According to GGA-PBEsol, AlGa2AsSb2(11-20) surface [P3m1] (8.5 Å film) has a surface energy γ of 0.56 J/m2.

At the GGA-PBE level, Pb2Rh(101) surface [I4/mcm] (6.7 Å film) shows a surface energy γ of 0.55 J/m2.